Simulation summary

MgZrTe2 (P63/mmc), at a pressure of 2 GPa by LDA (remark: doubtful: the gap is so narrow that the bands may be inverted) → electron band mass 0.56 m0
YSc2In2N5 (R3m), +2.25% uniaxial strain along [0001] by GGA-PBEsol → electron band mass 0.52 m0
HfSeH2 (R3m) by r²SCAN (remark: doubtful) → electron band mass 0.32 m0
Mg3SnSe2Te2 (R3m) by GGA-PBEsol (remark: doubtful: the gap is so narrow that the bands may be inverted) → electron band mass 0.23 m0
RbSbSeTe (R3m), on the lattice of KSbSeTe by GGA-PBEsol → electron band mass 0.15 m0
C2H9N11O8 (C2/c), at a pressure of 2 GPa by rVV10 (remark: doubtful: two programs disagree under rVV10) → electron band mass 5.16 m0
SiHF3 (P63), at a pressure of 8 GPa by r2SCAN+D3(BJ) (remark: doubtful: two programs disagree under rVV10) → electron band mass 2.62 m0
CsRbCu2SSe (Amm2) by r²SCAN → electron band mass 0.40 m0